Simulation summary

According to HSE06, tetragonal SrNa2Si4 (space group I-42m) has a theoretical band gap of 1.61 eV.
According to r2SCAN, the (201) monoclinic BaSiP2O8 surface (space group C2/m) has a surface energy of 0.82 J/m².
At the r2SCAN level, the (-131) triclinic Ag4TeO5 surface (space group P-1) shows a surface energy of 0.70 J/m².
According to r2SCAN+rVV10, monoclinic Sn3MoAs6 (space group P21) has an energy of formation of -0.08 eV per atom.
According to r2SCAN+U, CuNiHfO4 (space group Pc) has a density of 7.99 g/cm³ and an energy above competing phases of 59 meV/atom.
At the r2SCAN level, hexagonal Au2Mn3La (space group P6/mmm) (remark: the magnetic order is undecided) shows a net moment of 0.00 μB per atom.
At the r2SCAN level, tetragonal GaPdMn2 (space group I4/mmm) shows a shear modulus of 58 GPa and a Young's modulus of 148 GPa.
According to r2SCAN+rVV10, NiAs-type vanadium monotelluride (space group P63/mmc) has a shear modulus of 46 GPa and a Young's modulus of 113 GPa.